Calculated properties

Formula & Symmetry & Case & experimental value & Functional & Remark & Result \\
\hline
In$_{7}$P$_{6}$Sb & Cm, no. 8 & Pb replacing In (Pb$_{In}$) (site 5 of 7), 1 out of 21 & - & HSE06 hybrid DFT & doubtful & net spin moment of the cell 0.500 μB; largest spin moment on one atom 0.083 μB \\
NiSiO$_{3}$ & C2/c, no. 15 & - & - & r²SCAN+rVV10 & - & net moment 0.40 μB/atom \\
Mn$_{3}$Ir$_{3}$Co$_{3}$PbSi$_{2}$ & Imm2, no. 44 & - & - & GGA-PBEsol & doubtful: the cell and its end members may not have kept one structure & energy of mixing from MnIrCoPb and MnIrCoSi in the F-43m structure 3.787 meV/atom \\
Li$_{2}$InAlSe$_{4}$ & I-42m, no. 121 & Ti replacing In (Ti$_{In}$), 1 out of 4 & - & PBEsol+SOC & - & net spin moment of the cell 1.001 μB; largest spin moment on one atom 0.823 μB; largest orbital moment on one atom, in size 0.007 μB \\
Y$_{3}$RhGe$_{3}$ & P-1, no. 2 & neutral Ge-site vacancy (V$_{Ge}$) (next to 1 Ge, 1 Rh and 7 Y), 28-atom simulation cell & - & GGA-PBEsol & - & density of states within about 0.4 eV of the Fermi level 0.658 states/eV per atom \\
FeCo$_{2}$ & C2/m, no. 12 & - & - & GGA-PBEsol & - & volume 10.8 Å³/atom \\
Ca$_{6}$Pt$_{5}$Au & Immm, no. 71 & - & - & r2SCAN meta-GGA & - & energy of formation -0.93 eV/atom \\
AgSn2Bi & P21/m & (100) surface, 7.9 Å film & - & GGA-PBEsol & - & surface energy 0.46 J/m2 \\
KCrS2O8 & P-3 & V substituting for S, 1 in 6 & - & WC & - & net spin moment of the cell 8 μB; largest spin moment on one atom 2.425 μB \\
Rb2AgCoCl6 & P-3m1 & (10-10) surface, 17.8 Å film & - & WC & - & electron affinity 3.85 eV \\
Pt$_{4}$Cu$_{5}$Ge(001) & P-1, no. 2 & 11.5 Å thick film & - & GGA-PBEsol & - & surface energy 2.05 J/m2 \\
VCu$_{7}$Ru & Imm2, no. 44 & - & - & MACE-MPA-0 (machine-learned potential) & - & bulk modulus 144 GPa \\
PdGaF$_{6}$(010) & P-1, no. 2 & 3.7 Å thick film & - & HSE06 hybrid DFT & - & density of states within about 0.2 eV of the Fermi level 0.635 states/eV per atom \\
ZrTiSe$_{2}$S$_{2}$ & P2/m, no. 10 & - & - & r²SCAN+D3(BJ) & - & theoretical band gap 0.33 eV \\
BaTlSb(10-10) & P6$_{3}$mc, no. 186 & 16.7 Å thick film & - & HISS & - & electron affinity 2.67 eV \\
Ti3TaMo8 & Immm & W substituting for Mo (next to 4 Mo, 1 Ta and 3 Ti), 1 in 24 & - & HSE06 hybrid DFT & - & substitution energy 0.16 eV \\
hcp Au(11-20) & - & 4.3 Å thick film & Au (Fm-3m): work function 5.31 eV (photoelectric) & r2SCAN meta-GGA & doubtful: the k-mesh, or the interpolation on it, may be too coarse & work function 5.28 eV \\
TiAl3 & I4/mmm & Pt substituting for Al (site 4 of 5), 4.17% Pt & - & optB86b-vdW & - & density of states within about 0.4 eV of the Fermi level 0.473 states/eV per atom \\
Ti$_{2}$V$_{2}$GaS$_{8}$ & Imm2, no. 44 & - & - & PBEsol+DMFT & - & theoretical band gap 0.00 eV \\
Ca$_{3}$NiAl$_{3}$Si$_{2}$(10-10) & P-62m, no. 189 & 17.7 Å thick film & - & BLYP & - & work function 2.13 eV \\
MnFe2Ga & Fm-3m & (110) surface, 7.9 Å film & - & r2SCAN meta-GGA & not the ground state; doubtful & work function 4.67 eV \\
rock-salt NbC & Fm-3m & W substituting for Nb, 1 in 16 & - & mBEEF & - & density of states within about 0.4 eV of the Fermi level 0.350 states/eV per atom \\
Sr$_{2}$AgGa(010) & Amm2, no. 38 & 9.1 Å thick film & - & r2SCAN meta-GGA & - & work function 2.80 eV \\
B8 AlP & - & Cr replacing Al (Cr$_{Al}$), 1 out of 18 & - & GGA-PBEsol & - & substitution energy 0.33 eV \\